First-principles data

We ran DFT-LDA on calcium- and hafnium-codoped wurtzite Al0.75Sc0.25N, with 8.33% and 8.33% of cation sites occupied, respectively (zero stress, one Al28Sc12Hf4Ca4N48 SQS supercell, coherent switching path through the planar layered-hexagonal structure) (remark: not checked against measurements) and found that its ferroelectric switching energy barrier is 41.6 meV per formula unit, its relative energy of the reversed state (initial state = 0, dopants not redistributed) is 9.2 meV per formula unit and its half the switched polarization along c is 98.2 μC cm⁻².